First-principles data

- (11-20) AlSnS2 surface (R-3m), film 5.2 angstroms in thickness: HSE06 electronic DOS in a window of about ±0.2 eV centered on the Fermi energy 0.314 states/eV per atom
- HfMoSn2Se8, bismuth-for-tin substitution in a sheet, 1/6 substitution: HSE06 (remark: doubtful: a reported test of magnetic order or of stability may not show what is said of it) substitutional energy -0.3 eV
- CaNiAsN (P4/nmm), strontium-for-calcium substitution, 1/8 substitution: v2-sregTM electronic DOS in a window of about ±0.4 eV centered on the Fermi energy 0.381 states/eV per atom
- BaPdP (P-6m2), neutral palladium on the phosphorus site, 24-atom supercell, elemental reference states: HSE06 (remark: doubtful: it includes the strain energy of another functional's geometry) defect formation energy 1.3 eV
- GaAl5P5As (P3m1), zinc-for-aluminum substitution (site 4 of 5), 1/20 substitution: BEEF-vdW calculated widest DOS gap near the Fermi level E_F 1.515 eV, calculated energy of the lowest unoccupied state relative to the highest occupied state 0.000 eV
- Sc2Mn2PbSi (Imma): MACE-MPA-0 (machine-learned potential) polycrystalline transverse sound velocity 2.421 km/s, Debye characteristic temperature from elastic data 301.7 K
- PdAl6Ge2 (P31m), neutral germanium vacancy, supercell of 27 atoms: r²SCAN electronic DOS in a window of about ±0.4 eV centered on the Fermi energy 0.262 states/eV per atom
- ScZrCu4Ga2 (P-6m2), (11-20) surface, 4.2 Å film: HSE06 calculated band gap 0.0 eV
- beta-Sn3N4 (P63/m): PBEsol+D3(BJ) calculated band gap 0.0 eV [measured: Sn3N4 (γ, spinel, Fd-3m): band gap 1.55 eV]
- TiSn4S9Se (P1), neutral tin on the sulfur site (site 9 of 9), 30-atom supercell, elemental reference states: r2SCAN+D3(BJ) defect formation energy 2.3 eV
- CaPuO4 (R-3m), neutral oxygen vacancy (10-fold site), 24-atom supercell, elemental reference states: OFR2 (remark: doubtful: it includes the strain energy of another functional's geometry) defect formation energy 0.9 eV
- (110) tetragonal GeP surface, film 12.5 angstroms in thickness: PBEsol surface formation energy 0.7 J/m²